DFT results

## Ga vacancy-H complex in the near-interface region of SiO2 on polar faces of GaN, d = 3.3 Å into GaN, interface 1: Ga-polar GaN(0001)/SiO2
DFT-HSE06 results
remark: one site in one model; the defect moves or rebonds away from this site; an unsure charge correction; not checked against measurements
energy gained by binding H, relative to interstitial H 4.8 Å into GaN, for EF at the GaN valence-band edge: 1.26 eV